Computed values

Within r2SCAN+rVV10, polar Pca2₁ Hf0.5Zr0.5O2 containing Al on 6.25% of cation sites together with compensating O-site vacancies on 1.56% of O sites ((111) film at +1% biaxial strain, one quasi-random Hf15Zr15Al2O63 cell, uniform polarization reversal with the polar and spacer layers swapping roles) is found to have an average relative displacement of anions and cations on polarization reversal of 0.443 angstrom and a mean effective charge of an anion over its switching displacement of -1.95 e.
Within RPBE, H solute at the Σ13 (510)/[001] symmetrical tilt grain boundary of fcc Cu (one solute atom per 0.98 nm²) (remark: only its sign in r2SCAN was checked against measurements) is found to have a Rice-Wang change in work of separation per solute atom, solute left in its as-cleaved position (negative if embrittling) of -0.31 eV.
S on a Co site at the Σ5 (310)[001] symmetric tilt grain boundary of CaF2-type CoSi2 (most stable site, one solute atom per 0.89 nm²) was studied in DFT (r2SCAN) (remark: a lower, rearranged form isn't counted), where its shortest S–Si interatomic distance involving the solute equals 2.26 angstrom, its shortest S–Co interatomic distance involving the solute equals 2.28 angstrom, its Bader charge of the S solute equals -1.12 e and its sulfur solute atomic volume from Voronoi analysis equals 14.9 Å^3.
gaseous SiH3(dmae) (name: (2-dimethylaminoethoxy)silane) was studied in ωB97X-D3(BJ), where its distance between the central Si atom and a coordinating H atom equals 1.488 angstrom, its Si–O distance equals 1.657 angstrom, its Si–N distance equals 2.648 angstrom, its smallest hydrogen–silicon–hydrogen angle equals 105 deg, its maximum bond angle θ(H-Si-H) equals 112 deg and its smallest ∠(H–Si–N) equals 75 deg.